According to r²SCAN, CaPbHf2O6 [Imm2] (+2% biaxial strain in the (100) plane) has a min. optical phonon freq. at Γ (imag. as negative) of -39.04 cm-1, a mean high-frequency relative permittivity of 4.921 and an orientationally averaged refractive index in the long-wavelength limit of 2.218.

At the GGA-PBEsol level, CsO2F2 [C2/m, no. 12] (remark: without LO-TO splitting) shows a highest phonon wavenumber at q = 0 (without LO–TO splitting) of 1594 cm-1.

At the HSE level, AlSr2O3H [I4mm, no. 107] (at p = 12 GPa) shows a computed band gap of 5.4 eV.

At the GGA-PBEsol level, CdIr2Sn2 [P-3m1] shows a C33 of 251.9 GPa, a C44 of 56.79 GPa, a polycrystalline Poisson's ratio ν (Hill average) of 0.346, a longitudinal sound velocity vl (polycrystalline) of 4.128 km s⁻¹, an isotropic aggregate VS of 2.001 km s⁻¹ and a Debye characteristic temperature from elastic data of 250.2 K.